First-principles data

Task: estimate the r²SCAN result for Zn$_{2}$SnO$_{4}$ (P$_{4122}$) containing 7.7×10²⁰ cm⁻³ substitutional Ga on Zn sites (3.12% site fraction) (periodic array of neutral dopants, site beside 6 O, at the undoped r2SCAN lattice, a competing form, moved to the site beside 4 O, site symmetry 2) (remark: not checked against measurements).
Answer: energy relative to the preferred form with site symmetry 2 0.26 eV, mean nearest-neighbor distance of Ga 1.893 Å, shortest nearest-neighbor distance of Ga 1.878 Å, longest nearest-neighbor distance of Ga 1.908 Å and displacement of Ga from the lattice site 0.01 Å